Simulation summary

[HSE] PtSeBr₂ (P2₁/m), in the unit cell of PtTeBr₂: computed bandgap = 1.88 eV
[r²SCAN] cubic boron monoarsenide, shear strain of +3.38% between the [110] and [001] directions: computed bandgap = 1.20 eV [measured: unstrained BAs (zincblende, F-43m): band gap 1.82 eV]